First-principles data

compound  symmetry  functional  remark  energy of mixing from Sc2O3 and Ga2O3 in the R-3c structure [meV/atom]
ScGaO₃  R3c, rhombohedral  HSE06  doubtful: it includes the strain energy of another functional's geometry  22.63